Calculated properties

HSE06 predicts that P21/c monoclinic Hf$_{0.5}$Zr$_{0.5}$O$_{2}$ with cation-site Y (3.12%) and anion-site F (1.56%) (zero external stress, random alloy modelled by one Zr$_{16}$Hf$_{15}$YO$_{63}$F SQS) has a mean static relative permittivity at constant strain of 18.0, a smallest principal component of the clamped static dielectric tensor of 15.2, a second-largest principal static permittivity at constant strain of 18.6 and a maximum principal value of the clamped static dielectric tensor (constant strain) of 20.1. LDA gives a perovskite superlattice with BaTiO$_{3}$ and BaZrO$_{3}$ layered parallel to the (001) plane (3 and 1 cation planes in turn, stress-free, space group Pmc21, pseudocubic axes a ≤ b, single domain at 0 K and fixed strain) (remark: the same calculation in r2SCAN+rVV10 missed its lab check; the cell is polar, so this may be a frozen ferroelectric's response) a mean static dielectric constant ε$_{0}$ of 55.9, a total (electronic + ionic) out-of-plane dielectric constant of 97.2, a total (electronic + ionic) dielectric constant along a of 35.3, a static relative permittivity along the b axis of 35.3 and a static ε$_{r}$ along c of 97.2. r2SCAN+rVV10 with PBEsol's Born charges and ε∞ predicts that perovskite-phase BaTiO$_{3}$ with In occupying 1 of the Ti sites and F occupying 1 of the O sites in 8 formula units (lowest-energy config. found, stress = 0, SG P1, pseudocubic a ≤ b ≤ c, single domain, 0 K, const. strain) (remark: this method missed its lab check; the cell is polar, so this may be a frozen ferroelectric's response) has a mean static dielectric constant ε$_{0}$ of 34.8, a total (electronic + ionic) dielectric constant along a of 41.4, a static relative permittivity along the b axis of 30.7 and a static ε$_{r}$ along c of 32.3. r²SCAN gives polar orthorhombic (Pca21) HfO2 with N on 3.12% of the anion sites and compensating vacancies on 1.56% of the O sites ((001) film at -2% biaxial strain, Hf32O61N2 cell) (remark: not checked against measurements) a mean static relative permittivity at constant strain of 19.9, a low-frequency dielectric constant along the growth direction at constant strain of 21.3, an orientationally averaged ε$_{∞}$ of 4.80, a static dielectric constant along the long a axis at fixed strain of 17.9, a static dielectric constant along b at fixed strain of 20.5 and an ε$_{cc}$(0) at fixed strain, c being the polar axis of 21.3. r2SCAN+rVV10 with PBEsol's Born charges and ε∞ predicts that perovskite BaTiO3 with 1 Mg for Ti and 1 W for Ti in 8 formula units (lowest arrangement found, stress-free, space group Cm, pseudocubic axes a ≤ b ≤ c, single domain at 0 K and fixed strain) (remark: this method missed its lab check; the cell is polar, so this may be a frozen ferroelectric's response) has a mean static dielectric constant ε$_{0}$ of 69.1, a total (electronic + ionic) dielectric constant along a of 86.5, a static relative permittivity along the b axis of 86.5 and a static ε$_{r}$ along c of 34.4. r²SCAN predicts that tetragonal P42/nmc Hf$_{0.75}$Zr$_{0.25}$O$_{2}$ with Gd substituting 6.25% of the cation sites and charge-compensating vacancies on 1.56% of the O sites (zero external stress, random alloy modelled by one Hf$_{23}$Zr$_{7}$Gd$_{2}$O$_{63}$ SQS) (remark: the same calculation in r2SCAN+rVV10 missed its lab check) has a mean static relative permittivity at constant strain of 61.9, a smallest principal component of the clamped static dielectric tensor of 20.7, a second-largest principal static permittivity at constant strain of 71.7 and a maximum principal value of the clamped static dielectric tensor (constant strain) of 93.4. r²SCAN predicts that polar orthorhombic (Pca21) Hf0.5Zr0.5O2 with Sn on 6.25% of the cation sites ((111) film at +2% biaxial strain, one quasi-random Hf15Zr15Sn2O64 cell) (remark: not checked against measurements) has a mean static relative permittivity at constant strain of 26.2, a low-frequency dielectric constant along the growth direction at constant strain of 24.5, an orientationally averaged ε$_{∞}$ of 4.82, a static dielectric constant along the long a axis at fixed strain of 20.3, a static dielectric constant along b at fixed strain of 28.5 and an ε$_{cc}$(0) at fixed strain, c being the polar axis of 29.8. r2SCAN+rVV10 with PBEsol's Born charges and ε∞ predicts that a perovskite (CaTiO$_{3}$)_8 cell with 1 H inserted interstitially and Sc occupying 1 of the Ti positions (lowest-energy config. found, stress = 0, SG P1, pseudocubic a ≤ b ≤ c, single domain, 0 K, const. strain) (remark: this method missed its lab check; the cell is polar, so this may be a frozen ferroelectric's response; r2SCAN+rVV10 overestimates undoped CaTiO3's permittivity) has a mean static dielectric constant ε$_{0}$ of 101, a total (electronic + ionic) dielectric constant along a of 92.1, a static relative permittivity along the b axis of 154 and a static ε$_{r}$ along c of 55.5. HSE06 gives Y,W-codoped polar orthorhombic HfO$_{2}$ (Pca2₁) with 6.25% Y and 3.12% W on the cation sites (zero external stress, random alloy modelled by one Hf$_{29}$Y$_{2}$WO$_{64}$ SQS) a mean static relative permittivity at constant strain of 21.8, a static dielectric constant along the long a axis at fixed strain of 19.0, a static dielectric constant along b at fixed strain of 23.9 and an ε$_{cc}$(0) at fixed strain, c being the polar axis of 22.6. r²SCAN predicts that Ba-doped monoclinic Hf$_{0.75}$Zr$_{0.25}$O$_{2}$ (P21/c) with Ba on 6.25% of cation sites and charge-compensating vacancies on 3.12% of O sites (zero external stress, random alloy modelled by one Hf$_{23}$Zr$_{7}$Ba$_{2}$O$_{62}$ SQS) has a mean static relative permittivity at constant strain of 18.9, a smallest principal component of the clamped static dielectric tensor of 15.8, a second-largest principal static permittivity at constant strain of 20.3 and a maximum principal value of the clamped static dielectric tensor (constant strain) of 20.4. LDA gives TiO$_{2}$ in the rutile structure with Ti partially replaced by Sb and Li (3 and 1, respectively, in 16 formula units) (minimum-energy configuration among those tried, relaxed to σ = 0, SG C2, ideal rutile axes a ≤ b, one domain, 0 K, constant strain) (remark: the same calculation in r2SCAN+rVV10 missed its lab check; the rutile cell can't hold a distortion that may lower it; functionals disagree over twofold along one direction; undoped rutile TiO2 comes out much too soft) a mean static dielectric constant ε$_{0}$ of 89.2, a total (electronic + ionic) dielectric constant along a of 86.5, a static relative permittivity along the b axis of 96.9 and a static ε$_{r}$ along c of 84.2. PBEsol gives tetragonal (P42/nmc) Hf0.5Zr0.5O2 with Na on 6.25% of the cation sites and compensating vacancies on 4.69% of the O sites (stress-free, one quasi-random Hf15Zr15Na2O61 cell) (remark: the same calculation in r2SCAN+rVV10 missed its lab check; the tetragonal cell is distorted, and is tetragonal only on average; linear only in small fields) a mean static relative permittivity at constant strain of 30.0, a smallest principal component of the clamped static dielectric tensor of 27.8, a second-largest principal static permittivity at constant strain of 29.7 and a maximum principal value of the clamped static dielectric tensor (constant strain) of 32.5. r2SCAN+rVV10 gives tetragonal P42/nmc ZrO$_{2}$ with Ca substituting 6.25% of the cation sites and charge-compensating vacancies on 3.12% of the O sites (ε$_{xx}$ = ε$_{yy}$ = 0% referred to the polar phase's (111) plane, this phase's own lowest-energy orientation, one SQS realization, Zr$_{30}$Ca$_{2}$O$_{62}$) (remark: this method missed its lab check) a mean static relative permittivity at constant strain of 43.3, a static ε^S$_{33}$ in the film frame, fourfold axis at ~55° to the film normal of 37.4, a smallest principal component of the clamped static dielectric tensor of 23.0, a second-largest principal static permittivity at constant strain of 42.1 and a maximum principal value of the clamped static dielectric tensor (constant strain) of 64.7. HSE06 predicts that P42/nmc tetragonal ZrO$_{2}$ containing 6.25% calcium and 6.25% molybdenum on the metal sites (zero external stress, random alloy modelled by one Zr$_{28}$Ca$_{2}$Mo$_{2}$O$_{64}$ SQS) (remark: the same calculation in r2SCAN+rVV10 missed its lab check; the tetragonal cell is distorted, and is tetragonal only on average) has a mean static relative permittivity at constant strain of 36.4, a smallest principal component of the clamped static dielectric tensor of 24.5, a second-largest principal static permittivity at constant strain of 38.7 and a maximum principal value of the clamped static dielectric tensor (constant strain) of 45.9. r2SCAN+rVV10 gives (Al, P) co-doped monoclinic HfO$_{2}$ (P21/c) with 3.12% Al and 3.12% P on the cation sites (zero external stress, random alloy modelled by one Hf$_{30}$AlPO$_{64}$ SQS) a mean static relative permittivity at constant strain of 17.5, a smallest principal component of the clamped static dielectric tensor of 14.9, a second-largest principal static permittivity at constant strain of 18.2 and a maximum principal value of the clamped static dielectric tensor (constant strain) of 19.5. PBEsol gives (Ge, Ce) co-doped monoclinic ZrO$_{2}$ (P21/c) with 3.12% Ge and 3.12% Ce on the cation sites (zero external stress, random alloy modelled by one Zr$_{30}$GeCeO$_{64}$ SQS) a mean static relative permittivity at constant strain of 21.0, a smallest principal component of the clamped static dielectric tensor of 17.6, a second-largest principal static permittivity at constant strain of 21.5 and a maximum principal value of the clamped static dielectric tensor (constant strain) of 23.8.